DFT results

[optB86b-vdW] MnAl (space group Pm-3m), Au substituting for Mn, 1 in 16 (remark: doubtful: it includes the strain energy of another functional's geometry): substitution energy = -0.1 eV
[rev-vdW-DF2] trigonal ordered PtS0.2SeTe0.8 (space group P3m1, trigonal), bismuth atom occupying a selenium lattice site (site 2 of 5), 1 in 15 (remark: doubtful: it includes the strain energy of another functional's geometry): substitution energy = 0.0 eV
[r2SCAN meta-GGA] monoclinic Au6Pd5 (space group C2/m, monoclinic), cadmium atom occupying a palladium lattice site (next to 6 Au and 6 Pd), 1 in 15: substitution energy = -1.0 eV
[OFR2] Sc3Pd4Ag (space group R-3m), Ni substituting for Pd (next to 3 Ag, 6 Pd and 5 Sc), 1 in 16 (remark: doubtful: it includes the strain energy of another functional's geometry): substitution energy = 0.8 eV
[HSE06 hybrid DFT] Cs2LiIrBr6 (space group P-3m1), Se substituting for Br, 1 in 18: substitution energy = 1.8 eV
[DFT (PBEsol)] InSn3Te4 (space group P4/mmm), Pb substituting for Sn (site 1 of 2), 1 in 12: substitution energy = -0.1 eV
[DFT (PBEsol)] D022 Al3Ta, indium atom occupying an aluminum lattice site (site 2 of 2), 1 in 27: substitution energy = 1.0 eV
[HSE06 hybrid DFT] Pb7S4Se3 (space group P1), Te substituting for Se (site 2 of 3), 1 in 6 (remark: doubtful: it includes the strain energy of another functional's geometry): substitution energy = 0.6 eV
[HSE06 hybrid DFT] orthorhombic CaInZn (space group Pnma, orthorhombic), cadmium atom occupying an indium lattice site, 1 in 8 (remark: doubtful: it includes the strain energy of another functional's geometry): substitution energy = 0.3 eV
[HSE06 hybrid DFT] Nb4AlC2P (space group P-6m2), Hg substituting for Al, 1 in 4: substitution energy = 0.7 eV
[rVV10] tetragonal Br2Cl4Cs2Sn (space group I4/mmm, tetragonal), iodine atom occupying a bromine lattice site, 1 in 8 (remark: doubtful: it includes the strain energy of another functional's geometry): substitution energy = 0.5 eV
[r2SCAN+rVV10] monoclinic Br3ClOs (space group Cc, monoclinic), niobium atom occupying an osmium lattice site, 1 in 6: substitution energy = -4.6 eV